DFT-r2SCAN gives amorphous 59.5Al2O3·20.7B2O3·19.8SiO2 (remark: a learned potential made the glass) a static dielectric constant of 6.783.
DFT-r2SCAN predicts that amorphous Si67N23H10 (at.%, density 2.348 g/cm³) (remark: a learned potential made the glass) has a static dielectric constant of 11.849.
DFT-r2SCAN predicts that amorphous Si55Al45 oxynitride with 37% N (remark: a learned potential made the glass) has a static dielectric constant of 7.799.
DFT-r2SCAN gives amorphous 47.1Y2O3·52.9ZrO2 (remark: a learned potential made the glass) a static dielectric constant of 21.698.